First-principles data

HfCl4/H(1 ML, fcc)/Ru(0001), molecularly adsorbed at 0.99 per nm²
functional: r²SCAN+rVV10
shortest nonbonded distance from adsorbate Cl to surface Ru: 3.90 Å
largest change in Hf-Cl bond length on adsorption: 0.004 Å